Calculated properties

Compound; System; Theory; Remark; Length of the hop over the barrier [Å]; Largest net move of an atom of the glass in the hop over the barrier [Å]; Barrier of that single hop from its shallower side (at coarser settings) [eV]; Barrier of that single hop from its deeper side (at coarser settings) [eV]
amorphous Na₂Si₂O₅ network; one H2O molecule, at one cell's bottleneck, in a ring of 4 Na, 2 Si and 6 O atoms, centred 1.94 Å from the nearest atom of the undisturbed glass, closest contact H to O 1.48 Å; r²SCAN+rVV10; "a learned potential made the glass; bonds of the glass change; for the intact gas, which may also react with the glass; one of the path's saddles is unconfirmed, so the barrier may be too low; a lower path may be missing"; 4.4; 0.6; 0.65; 1.24
hydrogenated amorphous SiCN with 21 atomic percent hydrogen (simulated as Si₄₆N₃₂C₂₆H₂₈); one Ar atom, at one cell's bottleneck, in a ring of 10 Si, 6 C and 4 N atoms, centred 1.69 Å from the nearest atom of the undisturbed glass, closest contact Ar to H 2.24 Å; r²SCAN+rVV10; the glass is a bond-switching model; 4.8; 0.2; 0.75; 0.85